DFT results

Formula  Symmetry  Case  Theory  Remark  Result
silicon  Fd-3m  positive (interstitial-type) Frank partial with an Ge interstitial, Burgers vector 1/3⟨111⟩, line along ⟨110⟩, fault plane (111), core structure: 5/7 ring, with every atom fourfold, one defect per 15.4 Å of line  DFT (r2SCAN)  -  distance from Ge to its nearest atom (at the core, charge 0) 2.43 Å; Löwdin charge of Ge (at the core, charge 0) -0.07 e; distance of its best site from the core's centre (charge 0) 3.6 Å; excess Voronoi volume of its best site in the clean core (charge 0) 4.1 %
amorphous In-Ga oxide (In:Ga = 3:1)  -  In atom (with a share of the trapped electrons; neighbours O at 2.18, 2.22, 2.24 and 2.26 Å; nearest metal In at 2.94 Å; 1.61 Å from the defect) at an O vacancy (charge 0; the missing O was bonded to 3 In; nearest metals In at 1.6 Å, In at 1.8 Å, In at 2.3 Å, Ga at 3.6 Å and In at 3.8 Å)  HSE06 ΔSCF on r²SCAN geometries  not checked against measurements; a learned potential made the glass  core-level In 3d binding-energy shift (relative to its element's mean in the defect-free film) -0.26 eV
the aqueous cleavage of the Si-H bond of SiH2(GeH3)-H (a cluster model of SiGe) by acid hydrolysis with H3O⁺  -  3 further explicit waters, etchant at 1 mol/L, direct path with no adduct  LC-ωPBE-D3(BJ)/SMD//B3LYP-D4  this method missed its lab check; probably too high, as the hydronium must stay beside the bond  Gibbs energy of the reactant complex relative to the separated reactants (25 °C) 31.2 kJ/mol; Gibbs energy of the transition state relative to the separated reactants (Si-O forms, Si-H breaks and 3 H transfers, 25 °C) 133.5 kJ/mol; Gibbs energy of the product complex relative to the separated reactants (25 °C) -8.8 kJ/mol
CH3OH adsorbed on Ir(111) precovered with 3.9 CO per nm²  -  1.03 nm² cell  rev-vdW-DF2  this method missed its lab check on clean surfaces  adsorption energy (negative if bound) -0.58 eV; change in adsorption energy from the clean surface (positive if weaker) 0.12 eV